Calculated properties

Q: What does HSE give for Ca2Y4AlGaO2 in I4/mmm, tetragonal?
A: The calculated bandgap energy is 0.00 eV.

Task: estimate the r²SCAN result for the (100) surface of BaSrBiF2 in I4mm, tetragonal (6.2 Å film).
Answer: calculated bandgap energy 0.00 eV

Q: What does r²SCAN give for VCr3Ru4 in Im-3m?
A: The calculated bandgap energy is 0.00 eV.

Q: What does GGA-PBEsol give for the (110) surface of VCo8 in I4/mmm, tetragonal (15.7 Å film) (remark: doubtful)?
A: The calculated bandgap energy is 0.00 eV.